- Hf2C(11-20) surface (R-3m), 4.9 Å film: WC (remark: doubtful: the average over energy may be far from the value at the Fermi level itself, and can even change the other way) near-Fermi-level density of states (DOS, window half-width ≈ 0.2 eV) 0.843 states/eV per atom
- Mg3Sc4Hf(110) surface (P4/mmm), 11.4 Å film: HSE06 calculated band gap 0.00 eV
- BaAlInPo4 (I222): LDA volume 36.5 A^3/atom
- V2MnPd6(100) surface (C2/m), 8.1 Å film: r2SCAN calculated band gap 0.00 eV